orthorhombic Co1 Cu1 Ti1 in Imma
functional: r²SCAN
DOS within ~0.2 eV of E$_F$: 0.875 states/eV per atom

orthorhombic Co2 Fe2 Y1 Zr1 in Imm2
functional: PBEsol
DOS within ~0.2 eV of E$_F$: 0.931 states/eV per atom
spin polarisation of the electronic states near the Fermi level: -43.27 %
maximum atom-resolved spin moment: 2.013 μB

Ba2P in R-3m
functional: r2SCAN+D3(BJ)
DOS within ~0.2 eV of E$_F$: 0.483 states/eV per atom
⟨v$_F$⟩: 3.800 10⁵ m/s

Ti3Se4Te2 in P-3m1, on the lattice of Hf3Se4Te2
functional: LAK
remark: doubtful
DOS within ~0.2 eV of E$_F$: 0.276 states/eV per atom

trigonal S1 Sb1 Te2 Y2 in P$\bar{3}$m1
functional: PBE
DOS within ~0.2 eV of E$_F$: 0.531 states/eV per atom

monoclinic ordered Hf$_{0.6}$Ti$_{0.4}$N in C2/m, -1.5% (100) biaxial strain
functional: PBE
DOS within ~0.2 eV of E$_F$: 0.386 states/eV per atom
strain energy: 7.454 meV/atom
avg. in-plane stress (+ = tension): -7.459 GPa

rhombohedral ordered Ta$_{0.5}$Nb$_{0.5}$C in R$\bar{3}$m, uniaxial [0001] strain of +2.25%, laterally clamped
functional: PBEsol
DOS within ~0.2 eV of E$_F$: 0.344 states/eV per atom
⟨v$_F$⟩: 7.417 10⁵ m/s
strain energy: 9.528 meV/atom
stress along the uniaxial loading direction (positive for tension): 12.23 GPa

delta′-dititanium nitride, -0.75% (001) biaxial strain
functional: PBE
DOS within ~0.2 eV of E$_F$: 0.425 states/eV per atom
strain energy: 2.044 meV/atom
avg. in-plane stress (+ = tension): -3.485 GPa

Ag2NiSn in F-43m
functional: PBE
DOS within ~0.2 eV of E$_F$: 0.456 states/eV per atom
⟨v$_F$⟩: 7.377 10⁵ m/s

tetragonal Nb1 O4 Ti1 in I$\bar{4}$m2
functional: PBEsol
DOS within ~0.2 eV of E$_F$: 0.586 states/eV per atom
spin polarisation of the electronic states near the Fermi level: 54.13 %
maximum atom-resolved spin moment: 0.385 μB

Mn2 Sb1 Te5 V1, two-dimensional (2D) nanosheet, strained +2% along both in-plane axes
functional: PBE
DOS within ~0.2 eV of E$_F$: 0.521 states/eV per atom
spin polarisation of the electronic states near the Fermi level: 53.20 %
maximum atom-resolved spin moment: 4.119 μB

tetragonal Hf1 Nb1 O6 Pb2 in P4/mmm, ε$_{biax}$ = +2.25% in the (100) plane, all other strains zero
functional: PBEsol
remark: doubtful
DOS within ~0.2 eV of E$_F$: 0.351 states/eV per atom

γ-titanium monoaluminide
functional: PBE
DOS within ~0.2 eV of E$_F$: 0.897 states/eV per atom
⟨v$_F$⟩: 3.724 10⁵ m/s

half-Heusler DyPtBi, -0.75% (001) biaxial strain
functional: PBE
remark: doubtful: the result may have an error that comes from the set-up or the analysis
DOS within ~0.2 eV of E$_F$: 2.682 states/eV per atom
⟨v$_F$⟩: 0.572 10⁵ m/s
spin polarisation of the electronic states near the Fermi level: -91.43 %

Ag2CuAl in P3m1, +1.6% uniaxial strain along [11-20]
functional: PBE+D3
DOS within ~0.2 eV of E$_F$: 0.206 states/eV per atom

rhombohedral tetratantalum hafnium pentacarbide in R$\bar{3}$m, -0.5% (0001) biaxial strain
functional: r²SCAN
DOS within ~0.2 eV of E$_F$: 0.259 states/eV per atom